Computed values

Q: What does HSEsol give for Al32Ge16Te15S [P-4]?
A: The mean atomic volume is 25.9 A^3/atom.

Task: estimate the r²SCAN+rVV10 result for Lu3SbSe2 [P-3m1].
Answer: mean atomic volume 23.6 A^3/atom

Task: estimate the r²SCAN result for La₂Pt₃ZnSi₄ [No. 115].
Answer: mean atomic volume 18.3 A^3/atom

Q: What does r²SCAN+rVV10 give for AuIn15Se16S8 [Cm]?
A: The mean atomic volume is 32.1 A^3/atom.